Calculated properties

CdAs2 (cadmium diarsenide) in #98 | r²SCAN+rVV10 | volume: 24.9 Å³/atom
WCo3 in #187, (11-22) facet | DFT (r2SCAN) | work function: 4.06 eV
Cu2Co5O8 in #164 | r²SCAN+U | net moment: 0.33 μB/atom
Sr2Th4H13 in #47 | DFT (r2SCAN) | volume: 13.4 Å³/atom
Rh4SbTe3 in #187 | DFT (r2SCAN) | bulk modulus: 139 GPa
Ba4Bi2Te in #122, (2 1 1) facet | DFT (r2SCAN) (remark: perhaps lowered by a distortion) | surface energy: 0.49 J/m2
Ti7Ge in P-6m2 | DFT (r2SCAN) | energy of formation: -0.15 eV/atom
Ti6Nb3Mn12AlSn2 in P-3m1 | DFT (r2SCAN) | shear modulus: 69 GPa | Young's modulus: 158 GPa
W2NiCu in #139 | DFT (r2SCAN) | volume: 13.4 Å³/atom
LaMnSbTe in #129, (1 0 0) facet | r²SCAN+rVV10 | work function: 4.00 eV
Ag2SeO3 (silver(I) selenite) in #14, spin-restricted | r²SCAN+rVV10 | density: 6.75 g/cm³ | cohesive energy: 3.52 eV/atom; vs expt.: Ag2SeO3 (P21/c): density 5.93 g/cm³ (298 K)
Sb(TeO3)I in #155 | DFT (r2SCAN) | density: 4.79 g/cm³ | cohesive energy: 3.43 eV/atom